r2SCAN+rVV10 with HSE06 band edges gives a Nb vacancy (VNb) in Nb2PS10 (space group P2_12_12, no. 18) (4c (0.21, 0.75, 0.43)) (remark: further charges may be stable) a zero phonon line (electron capture at charge 0) of 1.60 eV, a relaxation energy (electron capture at charge 0) of 0.63 eV, a mean phonon energy (electron capture at charge 0) of 15 meV, a lower bound on the Huang Rhys factor (electron capture at charge 0) of 41.0, a classical barrier to nonradiative capture (electron capture at charge 0) of 0.37 eV and an emission peak if radiative (electron capture at charge 0) of 0.96 eV. r2SCAN+rVV10 with HSE06 band edges gives Fe on Mg's site in Mg2Cd3TeS4 (space group I-4m2) a zero phonon line (electron capture at charge +1) of 1.48 eV, a relaxation energy (electron capture at charge +1) of 0.33 eV, a mean phonon energy (electron capture at charge +1) of 34 meV, a lower bound on the Huang Rhys factor (electron capture at charge +1) of 9.6, a classical barrier to nonradiative capture (electron capture at charge +1) of 1.02 eV and an emission peak if radiative (electron capture at charge +1) of 1.16 eV. r2SCAN with HSE06 band edges predicts that an Al-on-Ge substitution (AlGe) in clinopyroxene CaZnGe2O6 (remark: further charges may be stable) has a zero phonon line (electron capture at charge 0) of 3.02 eV, a relaxation energy (electron capture at charge 0) of 1.13 eV, a mean phonon energy (electron capture at charge 0) of 58 meV, a lower bound on the Huang Rhys factor (electron capture at charge 0) of 19.4, a classical barrier to nonradiative capture (electron capture at charge 0) of 0.80 eV and an emission peak if radiative (electron capture at charge 0) of 1.90 eV. r2SCAN+rVV10 with HSE06 band edges predicts that a Se vacancy (VSe) in Ba2SeS (space group R-3m, no. 166) (remark: further charges may be stable) has a zero phonon line (hole capture at charge +1) of 1.65 eV, a relaxation energy (hole capture at charge +1) of 0.61 eV, a mean phonon energy (hole capture at charge +1) of 17 meV, a lower bound on the Huang Rhys factor (hole capture at charge +1) of 36.5, a classical barrier to nonradiative capture (hole capture at charge +1) of 0.44 eV and an emission peak if radiative (hole capture at charge +1) of 1.04 eV.